[HSE06 ΔSCF on r²SCAN+rVV10 geometries] amorphous Al2O3 with 7.2 F per nm², surface Al atom (bonded to F and 4 O, and to S of the adsorbate; 1.7 Å below the adsorbate-free surface's top heavy atom) beside intact adsorbed EtSH, coverage 0.90 per nm² (remark: its lab check passed, but had no case like this; one small patch, and a learned potential made the glass; the surface is metastable, as it has a lower form; a bond of the surface opens): ΔBE(Al 2p3/2) vs. the substrate peak = 0.39 eV